Computed values

Task: estimate the HSE result for the (010) surface plane of RhIrW (P21/m, #11) (t_film = 10.8 Å).
Answer: density of states within about 0.2 eV of the Fermi energy 0.643 states/eV per atom

Task: estimate the HISS+SOC result for the (10-10) surface plane of Li2RbSbBr6 (R-3, #148) (t_film = 7.9 Å).
Answer: VBM depth below vacuum 7.1 eV

Q: What does r2SCAN+SOC give for a neutral missing Sb atom in SnAu2BaSb (I-4m2, #119) (supercell size: 25 atoms)?
A: The density of states within about 0.4 eV of the Fermi energy is 0.440 states/eV per atom.

Task: estimate the r²SCAN result for the (001) surface of PdGa (P213) (14.6 Å film).
Answer: density of states within about 0.2 eV of the Fermi energy 0.261 states/eV per atom

Q: What does HSE12s give for the (10-10) surface plane of Pd6Ge2S (P-62m, #189) (t_film = 12.0 Å) (remark: doubtful: it includes the strain energy of another functional's geometry)?
A: The surface energy is 1.3 J m⁻².

Task: estimate the HSE result for Ag substituting for Cu in BaCuSi2P3 (P21/m) (1 in 6).
Answer: computed largest gap near E_F 1.250 eV and computed electronic gap between occupied and empty levels 1.250 eV

Task: estimate the r²SCAN result for Mg substituting for Au in AuNa3O2 (P42/mnm, #136) (1 out of 8).
Answer: substitution energy -0.8 eV

Task: estimate the GGA-PBEsol result for the (110) surface plane of Ir5TiSc4 (P4/mmm, #123) (t_film = 4.4 Å).
Answer: vacuum work function 4.0 eV